DFT results

Task: estimate the DFT-HSE06 result for Be2GeSiAs4 (I-4).
Answer: computed bandgap energy 1.26 eV

Task: estimate the GW (G₀W₀@r2SCAN) result for iron(III) antimonate (Cmmm, orthorhombic).
Answer: computed bandgap energy 3.03 eV

Task: estimate the DFT-HSE06 result for Tl2SrPuCl8 (P2/m, monoclinic).
Answer: computed bandgap energy 0.92 eV

Q: What does GW (G₀W₀@r2SCAN) give for ordered Ba0.5Sr0.5S (R-3m, rhombohedral)?
A: The computed bandgap energy is 3.99 eV.